CrF5 (Pbcm), Mn substituting for Cr, 1 in 4
functional: DFT (r2SCAN)
net spin moment of the cell: 5 μB
largest spin moment on one atom: 1.897 μB

Y-124 (Y-124), Co on the Cu site (site 1 of 2), doped with 25% cobalt
functional: AM05
remark: doubtful
net spin moment of the cell: 2.075 μB
largest spin moment on one atom: 1.629 μB

Y3TaO7 (P-1), F substituting for O (site 4 of 7), 1 in 28
functional: DFT (r2SCAN)
net spin moment of the cell: 1 μB
largest spin moment on one atom: 0.185 μB

NbAu2 (P6/mmm), Mn on the Nb site, 1 of 9 replaced
functional: hybrid DFT (HSE06)
remark: doubtful
net spin moment of the cell: 4.558 μB

InGa3Al2N6 (P31m), C on the N site (next to 1 Al and 3 Ga), 1 of 18 replaced
functional: r²SCAN+D4
net spin moment of the cell: 0.982 μB
largest spin moment on one atom: 0.230 μB

GaAl7P4As4 (P1), neutral Ga-on-As antisite (site 1 of 4), 32-atom cell
functional: r²SCAN+D4
remark: doubtful: the moment doesn't fit the electron count, so bands are partly filled on this k-mesh
net spin moment of the cell: 0.944 μB
largest spin moment on one atom: 0.139 μB

Be4CoAl (F-43m), Pd substituting for Co, 1 in 8
functional: DFT-PBEsol
remark: doubtful: the moment doesn't fit the electron count, so bands are partly filled on this k-mesh
net spin moment of the cell: 0.518 μB
largest spin moment on one atom: 0.068 μB

Li7TaO6 (R3), Ge on the Li site (site 1 of 3), 1 of 14 replaced
functional: MGGAC
net spin moment of the cell: 0.996 μB
largest spin moment on one atom: 0.680 μB

zircon-type lutetium orthovanadate, Ta on the Lu site, 1 of 6 replaced
functional: vdW-DF-cx
net spin moment of the cell: 1.924 μB
largest spin moment on one atom: 0.741 μB

tetragonal strontium titanate (I4/mcm), Ir on the Ti site, 1 of 8 replaced
functional: DFT (r2SCAN)
net spin moment of the cell: 1 μB
largest spin moment on one atom: 0.507 μB

monoclinic aluminum niobate, Re on the Nb site, 1 of 6 replaced
functional: optB86b-vdW
net spin moment of the cell: 2.001 μB
largest spin moment on one atom: 1.375 μB

InHS (P-1), As on the S site, 1 of 8 replaced
functional: r²SCAN+D3(BJ)
net spin moment of the cell: 1 μB
largest spin moment on one atom: 0.311 μB

ZnAl2Te4 (P-42m), Ni substituting for Al, 1 in 8
functional: PBEsol+SOC
remark: doubtful: the moment doesn't fit the electron count, so bands are partly filled on this k-mesh
net spin moment of the cell: 2.117 μB
largest spin moment on one atom: 0.941 μB
largest orbital moment on one atom, in size: 0.009 μB

thortveitite (Sc2Si2O7) (C2/m), Nb substituting for Sc, 1 in 6
functional: DFT (r2SCAN)
net spin moment of the cell: 2 μB

Ru2Co2PtAl5 (P4mm), neutral vacancy on the Co sublattice (14-fold site), 40 atoms/cell
functional: r²SCAN+rVV10
remark: doubtful
net spin moment of the cell: 2.859 μB
largest spin moment on one atom: 0.808 μB

NbVO5 (P4/nmm), neutral vanadium self-interstitial, 28 atoms/cell
functional: AK13
net spin moment of the cell: 5 μB
largest spin moment on one atom: 2.225 μB

Ba2CaCr2O6 (I4/mmm), neutral vacancy on the O sublattice (next to 1 Cr), 44 atoms/cell
functional: DFT-PBEsol
remark: doubtful: the moment doesn't fit the electron count, so bands are partly filled on this k-mesh
net spin moment of the cell: 23.79 μB
largest spin moment on one atom: 2.395 μB

Ga2Al3N5 (I-4m2), Pb substituting for Al (site 1 of 2), 1 in 15
functional: DFT (LDA)
net spin moment of the cell: 0.926 μB
largest spin moment on one atom: 0.281 μB

TaVO5 (Pnma), Br on the O site (site 1 of 4), 1 of 20 replaced
functional: DFT (r2SCAN)
net spin moment of the cell: 1 μB
largest spin moment on one atom: 0.623 μB

M'-type lutetium tantalate, Mo on the Lu site, 1 of 4 replaced
functional: mBEEF
net spin moment of the cell: 3 μB
largest spin moment on one atom: 2.498 μB

delafossite ScCuO2 (R-3m), Pt on the Sc site, 1 of 7 replaced
functional: PBEsol+U
net spin moment of the cell: 1 μB
largest spin moment on one atom: 0.509 μB

Mg3Ga2O6 (R3m), neutral vacancy on the Ga sublattice (5-fold site), 33 atoms/cell
functional: DFT-PBEsol
net spin moment of the cell: 3 μB
largest spin moment on one atom: 0.522 μB

silica (P6_322), Zn on the Si site, 1 of 12 replaced
functional: r²SCAN+D3(BJ)-ATM
net spin moment of the cell: 2 μB
largest spin moment on one atom: 0.368 μB

Fr2ScInBr6 (Fm-3m), Pb on the In site, 1 of 4 replaced
functional: TM
net spin moment of the cell: 1.006 μB
largest spin moment on one atom: 0.178 μB